a near-interfacial H_i defect in the SiO2-on-4H-SiC(11-20) structure (amorphous SiO2 layer, 1.8 Å away from interface 1, bonded to 1 oxygen atom(s) when the charge is +1 and 1 when it is -1) was studied in HSE06 (remark: one site in one model; the H stays a proton, with its electrons on the stack's own atoms), where its net spin moment (charge state 0) equals 1 μB, its length of the H atom's shortest bond, to O (charge state 0) equals 0.958 Å, its intrinsic atomic orbital (IAO) charge of the H atom (charge state 0) equals 0.42 e and its largest Hirshfeld spin of one atom, on C (charge state 0) equals 0.60 μB.
the polar Pca2₁ phase of HfO2 with 6.25 cat.% Y and 3.12 cat.% Mo (zero stress, single Hf29Y2MoO64 SQS cell, homogeneous polarization switching with polar and spacer layers interchanged) was studied in r²SCAN+rVV10 (remark: this method missed its lab check; another path to the same state is lower; real films switch at far lower fields), where its intrinsic coercive field from the path's steepest slope (forward) equals 14.2 MV/cm and its intrinsic coercive field from the path's steepest slope (backward) equals 14.3 MV/cm.